DFT-r2SCAN run on Pd8Sn2Ge in P4/mmm finished: density = 10.90 g/cm³, energy above competing phases = 1 meV/atom, cohesive energy = 4.43 eV/atom, states at Fermi level = 0.17 per eV per atom
r2SCAN+rVV10 run on ε-indium(II) selenide, (10-13) facet finished: surface energy = 0.63 J/m²